First-principles data

According to SCAN, a (11-20) slab of BaBiHMg (P3m1, trigonal) (12.0 Å film) has a calculated band gap of 1.41 eV.
According to HISS+SOC, a (100) slab of Al5P4Sb (I-4, tetragonal) (13.3 Å film) has a calculated band gap of 1.33 eV.
According to HSE06, a (100) slab of CuNb6Ni (I4/mmm, tetragonal) (9.3 Å film) has a calculated band gap of 0.00 eV.
At the r2SCAN level, O10Os3P2Ru (C2/m, monoclinic) shows a calculated band gap of 0.00 eV.
According to PBEsol+D3(BJ), Ga6In2SSe7 (Cm, monoclinic) has a calculated band gap of 0.81 eV.
According to vdW-DF-C09, Ca8N4P (F-43m, cubic) has a calculated band gap of 0.00 eV.
At the HSE06 level, a (110) slab of Cu2Sc2Sn (Cmmm, orthorhombic) (11.9 Å film) shows a calculated band gap of 0.00 eV.
At the HISS level, the (010) surface of B5P2AsSb2 (Imm2) (6.8 Å film) shows a calculated band gap of 1.13 eV.
According to HSE06, a (100) slab of Au2CsK2 (Cmc2_1, orthorhombic) (7.7 Å film) has a calculated band gap of 0.00 eV.
According to HSEsol, Ir5W4Zn (P4/mmm, tetragonal) has a calculated band gap of 0.00 eV.
According to HSE06, a (0001) slab of Ta3W (R-3m, rhombohedral) (4.7 Å film) has a calculated band gap of 0.00 eV.
According to HSE06, a (110) slab of Co2NiRb2S4 (Fmmm, orthorhombic) (4.9 Å film) has a calculated band gap of 1.27 eV.
According to HSE06, a (10-10) slab of InZr3 (P6_3/mmc, hexagonal) (10.8 Å film) has a calculated band gap of 0.00 eV.
According to SCAN+rVV10, the (11-20) surface of LuTeH (P-6m2) (9.6 Å film) has a calculated band gap of 1.67 eV.
At the HSE06 level, Rb2In2As2O (C2/m) shows a calculated band gap of 1.55 eV.
At the r2SCAN+SOC level, a (001) slab of Co2Ni6Pd (C2/m, monoclinic) (7.1 Å film) shows a calculated band gap of 0.00 eV.
At the PBEsol level, a (001) film of IrScTi (about 8 Å thick (on the ordered crystal's own axes), with La for the outermost Sc) shows a calculated band gap of 0.00 eV.
At the PBEsol level, a (10-10) slab of Al3PdTa2 (P6_3/mmc, hexagonal) (4.5 Å film) shows a calculated band gap of 0.00 eV.
According to r2SCAN50, Cu4Ge2Te3Se3 (P1) has a calculated band gap of 2.69 eV.
At the HSE06 level, a (10-11) slab of IrRu4 (R-3m, rhombohedral) (4.6 Å film) shows a calculated band gap of 0.00 eV.
According to HSE12s, a (010) slab of GeSe2Te3Y6 (C2/m, monoclinic) (6.2 Å film) has a calculated band gap of 0.00 eV.
According to HSE06, the (110) surface of ZrPdAg (I4mm) (4.9 Å film) has a calculated band gap of 0.00 eV.
At the r2SCAN+D3(BJ) level, a (100) slab of AgAu2 (Cmcm, orthorhombic) (6.1 Å film) shows a calculated band gap of 0.00 eV.
According to HISS, Au2CaCuIn3Y2 (Amm2, orthorhombic) has a calculated band gap of 0.00 eV.